Within r2SCAN, aluminum at the coincidence-lattice interface between the (111) face of Cu and the (0001) face of Ru (interfacial solute density of one atom per 0.72 nm², 13:12 surface cells in coincidence at 16.1°, ruthenium layer strained by -2.7% and -2.7%) (remark: not checked against measurements; an idealized interface, with no sites tried inside the Ru; the conductor would break within itself first) is found to have a solute segregation energy from a bulk Cu substitutional site to the Ru fracture surface (negative = favourable) of 0.36 eV.